Calculated properties

Task: estimate the HSEsol result for AlAs$_2$In$_2$P [Cm].
Answer: calculated electronic band gap 1.33 eV

Q: What does r2SCAN give for Mg3Cd2HgS6 [P3m1]?
A: The calculated electronic band gap is 1.50 eV.

Task: estimate the r2SCAN+rVV10 result for AsMnOSc [P4/nmm] ((001) in-plane biaxial strain of -0.5%).
Answer: calculated electronic band gap 0.00 eV

Experimentally, unstrained GaN (wurtzite, P63mc) has a band gap of 3.42 eV (300 K).
Q: What does r2SCAN give for GaN (ε_[1$\bar{1}$00] = -2.4%, uniaxial)?
A: The calculated electronic band gap is 2.24 eV.

Task: estimate the HSE06 result for SbScZr [P4/nmm].
Answer: calculated electronic band gap 0.00 eV

Task: estimate the HSE06 result for CaMg$_2$Te$_3$ [P$\bar{3}$m1].
Answer: calculated electronic band gap 1.73 eV

In the lab, unstrained O4SiZn2 (willemite, R-3) shows a band gap of 5.4 eV.
Task: estimate the HSE06 result for O$_4$SiZn$_2$ [I$\bar{4}$2m] (ε_[001] = -0.5%, uniaxial).
Answer: calculated electronic band gap 4.59 eV

Q: What does rSCAN give for MgNb2Rh3 [P4/mmm]?
A: The calculated electronic band gap is 0.00 eV.

Task: estimate the PBEsol result for AgBO2 [C2/m].
Answer: calculated electronic band gap 1.73 eV

Task: estimate the HISS result for CdCs$_3$H$_5$ [I4/mcm].
Answer: calculated electronic band gap 3.99 eV

Q: What does HSE12s give for PtSrTi [P4/nmm] (lattice fixed to that of SrHfPt)?
A: The calculated electronic band gap is 0.00 eV.

Q: What does r2SCAN give for Hf$_2$MoSb [P4/mmm]?
A: The calculated electronic band gap is 0.00 eV.

Q: What does HSE06 give for SrSe4 [Cmmm] (remark: doubtful: it relaxed to a cell whose proportions differ from the given one's by over 8%)?
A: The calculated electronic band gap is 0.00 eV.

Task: estimate the MS0 result for Al$_2$LiRh [Fm$\bar{3}$m].
Answer: calculated electronic band gap 0.00 eV

Task: estimate the HSE06 result for AgMgAlTe3 [Cm].
Answer: calculated electronic band gap 1.57 eV

Q: What does HISS give for SnGe4C [I-4m2] (at 3 GPa)?
A: The calculated electronic band gap is 0.00 eV.

Measurements on unstrained In2O3 (Ia-3) find a band gap of 2.7 eV (300 K, indirect).
Task: estimate the DD-r2SCANH result for In$_2$O$_3$ [R$\bar{3}$] (+2.25% shear deformation between [11$\bar{2}$0] and [1$\bar{1}$00]).
Answer: calculated electronic band gap 3.69 eV

Task: estimate the M06-SX result for Ni$_2$P$_2$Y [P$\bar{3}$m1].
Answer: calculated electronic band gap 0.00 eV

Q: What does r2SCAN+SOC give for CsSnFBr2 [P21/m]?
A: The calculated electronic band gap is 3.14 eV.

Task: estimate the HSE06 result for BiCuO$_2$ [P6$_3$/mmc] (lattice fixed to that of YCuO$_2$).
Answer: calculated electronic band gap 1.36 eV

Task: estimate the vdW-DF-cx result for Ta4TiN5 [P-6m2].
Answer: calculated electronic band gap 0.00 eV

Q: What does HSE06 give for Mg2SbAsO6 [Cmcm]?
A: The calculated electronic band gap is 4.37 eV.

Q: What does PBEsol give for CdS$_3$Sn [Pnma]?
A: The calculated electronic band gap is 0.00 eV.

Q: What does HSE06 give for BeKN [Cmce]?
A: The calculated electronic band gap is 2.61 eV.